Q: What does r2SCAN+rVV10 give for HfMoTe5 [Pmn21] (no spin)?
A: The density is 7.69 g/cm³, the cohesive energy is 4.12 eV/atom and the states at Fermi level is 0.219 per eV per atom.

Task: estimate the r2SCAN+U result for AlMoO3 [R-3].
Answer: density 5.59 g/cm³ and energy above competing phases 20 meV/atom

Task: estimate the r2SCAN result for V5S6 [No. 182].
Answer: density 4.32 g/cm³, energy above competing phases 120 meV/atom, cohesive energy 4.93 eV/atom and states at Fermi level 0.29 per eV per atom

Q: What does r2SCAN give for gamma-antimony sesquioxide?
A: The density is 5.58 g/cm³, the energy above competing phases is 33 meV/atom and the cohesive energy is 4.09 eV/atom.
As measured, Sb2O3 (phase not stated) has a density of 5.5 g/cm³ and a cohesive energy of 4.14 eV per atom (heats of formation).

Q: What does r2SCAN+rVV10 give for In5Mg2Sb7 [No. 44]?
A: The density is 5.10 g/cm³, the energy above competing phases is 101 meV/atom, the cohesive energy is 2.75 eV/atom and the states at Fermi level is 0.40 per eV per atom.

Task: estimate the r2SCAN result for Pd3BaSi5 [No. 8].
Answer: density 5.90 g/cm³, energy above competing phases 161 meV/atom, cohesive energy 4.57 eV/atom and states at Fermi level 0.43 per eV per atom

Q: What does r2SCAN+U+rVV10 give for SnCoF4 [No. 15]?
A: The density is 5.36 g/cm³ and the energy above competing phases is 19 meV/atom.

Task: estimate the r2SCAN result for TiMnGe [P-62m].
Answer: density 6.37 g/cm³, energy above competing phases -95 meV/atom, cohesive energy 4.51 eV/atom and states at Fermi level 0.36 per eV per atom

Task: estimate the r2SCAN result for GaCuO [No. 12].
Answer: density 7.22 g/cm³, energy above competing phases 79 meV/atom, cohesive energy 4.32 eV/atom and states at Fermi level 0.12 per eV per atom

Task: estimate the r2SCAN result for GaCu3O6 [No. 7].
Answer: density 6.25 g/cm³ and cohesive energy 4.08 eV/atom

Q: What does r2SCAN give for SnTl2ZnSr2 [No. 156]?
A: The density is 7.31 g/cm³, the energy above competing phases is 53 meV/atom, the cohesive energy is 2.55 eV/atom and the states at Fermi level is 0.18 per eV per atom.

Task: estimate the r2SCAN result for K6OSe2 [No. 64].
Answer: density 2.42 g/cm³, energy above competing phases 33 meV/atom and cohesive energy 2.67 eV/atom

Task: estimate the r2SCAN+rVV10 result for TiGaAsO6 [No. 7].
Answer: density 5.48 g/cm³, energy above competing phases 6 meV/atom and cohesive energy 5.38 eV/atom

Q: What does r2SCAN+rVV10 give for ordered ScSn0.5Si0.5Se3 [No. 2]?
A: The density is 4.38 g/cm³, the energy above competing phases is 27 meV/atom and the cohesive energy is 4.50 eV/atom.

Q: What does r2SCAN give for CoLaGe2 [No. 63]?
A: The density is 7.34 g/cm³, the energy above competing phases is -22 meV/atom, the cohesive energy is 4.76 eV/atom and the states at Fermi level is 0.34 per eV per atom.

Task: estimate the HSE06 result for SrMn3HfN5 [Cmcm].
Answer: density 6.66 g/cm³

Task: estimate the r2SCAN result for Cs5Au5HgBi4 [C2/m].
Answer: density 7.12 g/cm³, energy above competing phases 24 meV/atom and cohesive energy 2.41 eV/atom

Task: estimate the vdW-DF-cx result for Co2Nb [No. 71].
Answer: density 9.25 g/cm³, energy above competing phases 184 meV/atom and states at Fermi level 1.37 per eV per atom

Task: estimate the r2SCAN result for Be2MgAs2 [No. 164].
Answer: density 4.02 g/cm³, energy above competing phases -55 meV/atom and cohesive energy 3.45 eV/atom

Q: What does r2SCAN give for Mn4Fe3Se8 [P-3m1]?
A: The density is 5.82 g/cm³, the energy above competing phases is 62 meV/atom, the cohesive energy is 3.78 eV/atom and the states at Fermi level is 0.26 per eV per atom.

Task: estimate the r2SCAN+rVV10 result for Zr2YTe3 [No. 139].
Answer: density 6.52 g/cm³, energy above competing phases 279 meV/atom, cohesive energy 4.95 eV/atom and states at Fermi level 0.66 per eV per atom

Task: estimate the r2SCAN+rVV10 result for ZnGeSb2 [Pna21].
Answer: density 5.64 g/cm³, energy above competing phases 28 meV/atom and cohesive energy 2.83 eV/atom

Q: What does r2SCAN+rVV10 give for ScNiAs [F-43m]?
A: The density is 6.16 g/cm³, the energy above competing phases is 19 meV/atom and the cohesive energy is 5.15 eV/atom.

Task: estimate the r2SCAN result for PdCu2GeO5 [No. 2].
Answer: density 6.73 g/cm³, energy above competing phases 28 meV/atom and cohesive energy 4.40 eV/atom